When Cr substituting for Ga in monoclinic Ga2O3 (octahedrally coordinated Ga site, +1 charge state, spin with 2 unpaired electrons, without carrier scattering, 1e20 cm⁻³ defects, averaged over crystal directions) is calculated with HSE06 (partly with r2SCAN force constants) + T-matrix and Boltzmann transport (remark: the same calculation in r2SCAN missed its lab check on dopants that give free carriers; the defect's scattering is probably a little low; leaves out scattering by the defect's spin or reorientation; the change in the bonds probably reaches beyond the atoms calculated), the lattice thermal conductivity at 300 K (free paths limited by boundaries to 20 nm) is 5.16 W/(m K), the lattice thermal conductivity at 300 K (free paths limited by boundaries to 100 nm) is 7.91 W/(m K) and the lattice thermal conductivity at 300 K (free paths limited by boundaries to 1000 nm) is 11.6 W/(m K).
We ran PBEsol (partly with r2SCAN force constants) + T-matrix and Boltzmann transport on Re substituting for Si in 4H-SiC [P63mc, #186] (4H, Si(h) site, charge state +1, 2 unpaired electrons, free-carrier scattering neglected, defect concentration 1×10²⁰ cm⁻³, directionally averaged) (remark: the same calculation in r2SCAN missed its lab check on dopants that give free carriers; the defect's scattering is probably a little low; leaves out scattering by the defect's spin or reorientation; from a small supercell, whose images affect the defect strongly) and found that its lattice thermal conductivity at 300 K (free paths limited by boundaries to 20 nm) is 24.6 W/(m K), its lattice thermal conductivity at 300 K (free paths limited by boundaries to 100 nm) is 50.8 W/(m K) and its lattice thermal conductivity at 300 K (free paths limited by boundaries to 1000 nm) is 76.5 W/(m K).